Calculations on a defect pair of a fluorine dopant on a carbon site and carbon on the silicon site in 4H-silicon carbide [#186] (Si_h–C_k site pair, total magnetization 1 μ_B (q = 0) and 0 μ_B (q = -1)) with DD-r²SCAN + one-dimensional multiphonon theory with HSE06 coupling (remark: such values missed their lab check badly, and real capture can be far faster) yield a direct multiphonon capture cross-section at 300 K (electron capture at charge 0) of 2.7e-14 cm².
Calculations on a scandium dopant on a hafnium site in hafnia (HfO₂) [#29] (total magnetic moment 1 μB for q = 0 and 0 μB for q = -1) with HISS + one-dimensional multiphonon theory with HSE06 coupling (remark: the same atoms are lower as another defect; near or past the s-wave limit, so it only shows fast capture; such values missed their lab check badly, and real capture can be far faster) yield a direct multiphonon capture cross-section at 300 K (hole capture at charge -1) of 4.4e-13 cm².
With DD-r²SCAN + one-dimensional multiphonon theory with HSE06 coupling, we obtain for a nickel dopant on an yttrium site in cubic yttria [#206] (Y site type: 6 × O at mean 2.28 Å, spin polarization 2 μB at q = -1 and 1 μB at q = -2, metastable minimum used for q = -2) (remark: a real capture probably passes through an excited state; one vibration describes it poorly; other routes probably dominate; such values missed their lab check badly, and real capture can be far faster) a direct multiphonon capture cross-section at 300 K (electron capture at charge -1) of 1.6e-23 cm².
With HSE06 + one-dimensional multiphonon theory, we obtain for a beryllium dopant on an aluminum site in aluminum nitride (AlN) (total magnetic moment 1 μB for q = 0 and 0 μB for q = -1) (remark: from an extrapolated curve; near or past the s-wave limit, so it only shows fast capture; such values missed their lab check badly, and real capture can be far faster) a direct multiphonon capture cross-section at 300 K (hole capture at charge -1) of 2.4e-12 cm², a direct multiphonon capture cross-section at 150 K (hole capture at charge -1) of 5.1e-12 cm², a direct multiphonon capture cross-section at 450 K (hole capture at charge -1) of 1.5e-12 cm², a direct multiphonon capture coefficient at 300 K (hole capture at charge -1) of 2.3e-05 cm³/s and an activation energy of the capture cross-section near 300 K (hole capture at charge -1) of -0.03 eV.
With DD-r²SCAN + one-dimensional multiphonon theory with HSE06 coupling, we obtain for a defect pair of the fluorine interstitial and a fluorine dopant on an oxygen site in IGZO (InGaZnO₄) [#10] (ordered cations, at the O site with nearest neighbours 2 Ga + 2 Zn (d_avg = 1.99 Å), spin moment 1 μB in the +1 charge state and 0 μB in the 0 charge state) (remark: from an extrapolated curve; near or past the s-wave limit, so it only shows fast capture; such values missed their lab check badly, and real capture can be far faster) a direct multiphonon capture cross-section at 300 K (hole capture at charge 0) of 2.3e-14 cm².
Calculations on B on Si's site next to C on N's site in β-Si3N4 [P63/m] (on the N site with 3 Si neighbours at a mean 1.73 Å, net spin 0 μB at charge 0 and 1 μB at charge -1) with r²SCAN + one-dimensional multiphonon theory with HSE06 coupling (remark: from an extrapolated curve; depends on where the coupling is taken; such values missed their lab check badly, and real capture can be far faster) yield a direct multiphonon capture cross-section at 300 K (electron capture at charge 0) of 5.7e-15 cm².
With r²SCAN + one-dimensional multiphonon theory with HSE06 coupling, we obtain for a defect pair of a cadmium dopant on a gallium site and a calcium dopant on a gallium site in gallium nitride (GaN) (net magnetization 1 μB (q = -1), 0 μB (q = -2), metastable geometry for q = -2) (remark: the pair isn't bound at some charges; from an extrapolated curve; other routes probably dominate; such values missed their lab check badly, and real capture can be far faster) a direct multiphonon capture cross-section at 300 K (hole capture at charge -2) of 7.4e-16 cm².
Calculations on Mo on In's site next to a vacancy of In in bixbyite In2O3 [Ia-3] (on the In site with 6 O neighbours at a mean 2.18 Å and the In site with 6 O neighbours at a mean 2.19 Å, net spin 1 μB at charge +1 and 0 μB at charge 0) with HISS + one-dimensional multiphonon theory with HSE06 coupling (remark: one charge is never the lowest (negative U); the host also self-traps holes; from an extrapolated curve; such values missed their lab check badly, and real capture can be far faster) yield a direct multiphonon capture cross-section at 300 K (hole capture at charge 0) of 3.8e-15 cm².
With HISS + one-dimensional multiphonon theory with HSE06 coupling, we obtain for a vacancy of Ga next to interstitial H in beta-Ga2O3 [C2/m] (on the Ga site with 4 O neighbours at a mean 1.84 Å, net spin 1 μB at charge +1 and 2 μB at charge 0, in a metastable form at charge +1) (remark: may be a broken-symmetry spin state; one charge is never the lowest (negative U); the spin is unsure; the host also self-traps holes; from an extrapolated curve; other routes probably dominate; such values missed their lab check badly, and real capture can be far faster) a direct multiphonon capture cross-section at 300 K (hole capture at charge 0) of 9.6e-18 cm².
With HSE06 + one-dimensional multiphonon theory, we obtain for a mercury dopant on an aluminum site in alpha-aluminum oxide [#167] (total magnetic moment 1 μB for q = +2 and 2 μB for q = +1) (remark: other routes probably dominate; depends on where the coupling is taken; such values missed their lab check badly, and real capture can be far faster) a direct multiphonon capture cross-section at 300 K (hole capture at charge +1) of 3.9e-22 cm², a direct multiphonon capture cross-section at 150 K (hole capture at charge +1) of 3.6e-23 cm², a direct multiphonon capture cross-section at 450 K (hole capture at charge +1) of 1.4e-21 cm², a direct multiphonon capture coefficient at 300 K (hole capture at charge +1) of 3.1e-15 cm³/s and an activation energy of the capture cross-section near 300 K (hole capture at charge +1) of 0.09 eV.
Calculations on an iron dopant on a silicon site in disilicon dinitride oxide (Si₂N₂O) [#36] (total magnetic moment 3 μB for q = +1 and 4 μB for q = 0) with DD-r²SCAN + one-dimensional multiphonon theory with HSE06 coupling (remark: the spin is unsure; from an extrapolated curve; near or past the s-wave limit, so it only shows fast capture; such values missed their lab check badly, and real capture can be far faster) yield a direct multiphonon capture cross-section at 300 K (hole capture at charge 0) of 3.2e-14 cm².
With HSE06 + one-dimensional multiphonon theory, we obtain for a zinc dopant on a hafnium site in HZO (HfZrO₄) [#7] (total magnetic moment 1 μB for q = -1 and 0 μB for q = -2) (remark: one charge is never the lowest (negative U); the carrier changes its orbital on the way; the host also self-traps holes; from an extrapolated curve; near or past the s-wave limit, so it only shows fast capture; such values missed their lab check badly, and real capture can be far faster) a direct multiphonon capture cross-section at 300 K (hole capture at charge -2) of 7.5e-13 cm², a direct multiphonon capture cross-section at 150 K (hole capture at charge -2) of 1.7e-12 cm², a direct multiphonon capture cross-section at 450 K (hole capture at charge -2) of 4.5e-13 cm², a direct multiphonon capture coefficient at 300 K (hole capture at charge -2) of 5.6e-06 cm³/s and an activation energy of the capture cross-section near 300 K (hole capture at charge -2) of -0.03 eV.
With HSE06 + one-dimensional multiphonon theory, we obtain for a defect pair of a silicon-site vacancy and a phosphorus dopant on a silicon site in α-quartz silica (total magnetic moment 2 μB for q = +1 and 1 μB for q = 0) (remark: one vibration describes it poorly; from an extrapolated curve; other routes probably dominate; such values missed their lab check badly, and real capture can be far faster) a direct multiphonon capture cross-section at 300 K (electron capture at charge +1) of 8.5e-15 cm², a direct multiphonon capture cross-section at 150 K (electron capture at charge +1) of 1.5e-14 cm², a direct multiphonon capture cross-section at 450 K (electron capture at charge +1) of 7.2e-15 cm², a direct multiphonon capture coefficient at 300 K (electron capture at charge +1) of 1.4e-07 cm³/s and an activation energy of the capture cross-section near 300 K (electron capture at charge +1) of -0.02 eV.
With HISS + one-dimensional multiphonon theory with HSE06 coupling, we obtain for a molybdenum dopant on a titanium site in tetragonal STO [#140] (total magnetic moment 1 μB for q = +1 and 2 μB for q = 0) (remark: depends on the cell's size; may include a distortion of the host itself; near or past the s-wave limit, so it only shows fast capture; such values missed their lab check badly, and real capture can be far faster) a direct multiphonon capture cross-section at 300 K (electron capture at charge +1) of 4.3e-14 cm².
With HISS + one-dimensional multiphonon theory with HSE06 coupling, we obtain for a defect pair of a zinc-site vacancy and a fluorine dopant on an oxygen site in zinc oxide (ZnO) (total magnetic moment 2 μB for q = +1 and 1 μB for q = 0) (remark: from an extrapolated curve; other routes probably dominate; such values missed their lab check badly, and real capture can be far faster) a direct multiphonon capture cross-section at 300 K (electron capture at charge +1) of 1.6e-20 cm².
With DD-r²SCAN + one-dimensional multiphonon theory with HSE06 coupling, we obtain for a defect pair of the hydrogen interstitial and substitutional boron in carbon (C) [#227] (total magnetic moment 1 μB for q = -1 and 0 μB for q = -2) (remark: the pair isn't bound at some charges; such values missed their lab check badly, and real capture can be far faster) a direct multiphonon capture cross-section at 300 K (electron capture at charge -1) of 2.1e-19 cm².
With HSE06 + one-dimensional multiphonon theory, we obtain for Hg on Sn's site in rutile SnO2 [P42/mnm] (net spin 2 μB at charge 0 and 1 μB at charge -1) (remark: other routes probably dominate; such values missed their lab check badly, and real capture can be far faster) a direct multiphonon capture cross-section at 300 K (hole capture at charge -1) of 1.6e-19 cm², a direct multiphonon capture cross-section at 150 K (hole capture at charge -1) of 1.5e-19 cm², a direct multiphonon capture cross-section at 450 K (hole capture at charge -1) of 2.6e-19 cm², a direct multiphonon capture coefficient at 300 K (hole capture at charge -1) of 1.6e-12 cm³/s and an activation energy of the capture cross-section near 300 K (hole capture at charge -1) of 0.02 eV.
With DD-r²SCAN + one-dimensional multiphonon theory with HSE06 coupling, we obtain for a palladium dopant on a titanium site in rutile titanium dioxide [#136] (total magnetic moment 0 μB for q = 0 and 1 μB for q = -1) (remark: depends on the cell's size; from an extrapolated curve; such values missed their lab check badly, and real capture can be far faster) a direct multiphonon capture cross-section at 300 K (electron capture at charge 0) of 1.3e-17 cm².
Calculations on a defect pair of the chromium interstitial and substitutional zinc in silicon (Si) (total magnetic moment 3 μB for q = +1 and 4 μB for q = 0) with HSE06 + one-dimensional multiphonon theory (remark: other routes probably dominate; depends on where the coupling is taken; such values missed their lab check badly, and real capture can be far faster) yield a direct multiphonon capture cross-section at 300 K (hole capture at charge 0) of 7.9e-19 cm², a direct multiphonon capture cross-section at 150 K (hole capture at charge 0) of 6.6e-20 cm², a direct multiphonon capture cross-section at 450 K (hole capture at charge 0) of 3.8e-18 cm², a direct multiphonon capture coefficient at 300 K (hole capture at charge 0) of 1.2e-11 cm³/s and an activation energy of the capture cross-section near 300 K (hole capture at charge 0) of 0.10 eV.
Calculations on S on Ge's site next to Sn on Ge's site in diamond-cubic Ge [Fd-3m] (net spin 0 μB at charge +2 and 1 μB at charge +1) with r²SCAN + one-dimensional multiphonon theory with HSE06 coupling (remark: depends on the cell's size; other routes probably dominate; such values missed their lab check badly, and real capture can be far faster) yield a direct multiphonon capture cross-section at 300 K (hole capture at charge +1) of 3.8e-17 cm².
With HISS + one-dimensional multiphonon theory with HSE06 coupling, we obtain for As on Te's site in zinc-blende CdTe [F-43m] (net spin 1 μB at charge 0 and 0 μB at charge -1) (remark: one charge is never the lowest (negative U); from an extrapolated curve; near or past the s-wave limit, so it only shows fast capture; such values missed their lab check badly, and real capture can be far faster) a direct multiphonon capture cross-section at 300 K (hole capture at charge -1) of 1.8e-12 cm².
With HSE06 + one-dimensional multiphonon theory, we obtain for a bismuth dopant on a zirconium site in monoclinic zirconium dioxide (total magnetic moment 1 μB for q = 0 and 0 μB for q = -1) (remark: one charge is never the lowest (negative U); the host also self-traps holes; other routes probably dominate; such values missed their lab check badly, and real capture can be far faster) a direct multiphonon capture cross-section at 300 K (hole capture at charge -1) of 4e-19 cm², a direct multiphonon capture cross-section at 150 K (hole capture at charge -1) of 4.2e-19 cm², a direct multiphonon capture cross-section at 450 K (hole capture at charge -1) of 6.2e-19 cm², a direct multiphonon capture coefficient at 300 K (hole capture at charge -1) of 2.5e-12 cm³/s and an activation energy of the capture cross-section near 300 K (hole capture at charge -1) of 0.02 eV.
With HSE06 + one-dimensional multiphonon theory, we obtain for a titanium dopant on a boron site in zinc blende boron nitride (total magnetic moment 0 μB for q = +1 and 1 μB for q = 0) (remark: from an extrapolated curve; other routes probably dominate; such values missed their lab check badly, and real capture can be far faster) a direct multiphonon capture cross-section at 300 K (electron capture at charge +1) of 5.8e-23 cm², a direct multiphonon capture cross-section at 150 K (electron capture at charge +1) of 1e-22 cm², a direct multiphonon capture cross-section at 450 K (electron capture at charge +1) of 5.9e-23 cm², a direct multiphonon capture coefficient at 300 K (electron capture at charge +1) of 1.1e-15 cm³/s and an activation energy of the capture cross-section near 300 K (electron capture at charge +1) of -0.01 eV.
Calculations on a titanium dopant on a gallium site in CuAu-I ordered As₂GaIn (total magnetic moment 0 μB for q = +1 and 1 μB for q = 0) with r²SCAN + one-dimensional multiphonon theory with HSE06 coupling (remark: one charge would lose its carrier to a band; other routes probably dominate; such values missed their lab check badly, and real capture can be far faster) yield a direct multiphonon capture cross-section at 300 K (electron capture at charge +1) of 8.4e-17 cm² and a direct multiphonon capture cross-section at 300 K (hole capture at charge 0) of 1.1e-19 cm².